DFT results

With HSE06, we obtain for a vanadium dopant on a Ga site in cubic gallium arsenide (charge 0, spin 1, about Td symmetry, nucleus: As with 4 Ga at 2.45 to 2.46 Å, 6.18 Å from the atom with the most spin, mean of 12 alike) (remark: the isotropic part lacks core polarization; in a test radical the isotropic part was over 25% off the all-electron value) a Fermi contact hyperfine constant of ⁷⁵As of -1.41 MHz and a b(⁷⁵As) (anisotropic hf term, A∥ = a + 2b) of -0.63 MHz.